Na4KCs3Se2Te2 (space group #107) / PBEsol+D3(BJ) (remark: doubtful: it includes the strain energy of another functional's geometry) / energy of mixing from K2Na2SeTe and Cs2Na2SeTe in the P4mm structure 5.009 meV/atom
Na2KCsSeTe (space group #99) / mBEEF / energy of mixing from K2Na2SeTe and Cs2Na2SeTe in the P4mm structure 9.708 meV/atom
Na4K3CsSe2Te2 (space group #107) / rev-vdW-DF2 (remark: doubtful: it includes the strain energy of another functional's geometry) / energy of mixing from K2Na2SeTe and Cs2Na2SeTe in the P4mm structure 6.728 meV/atom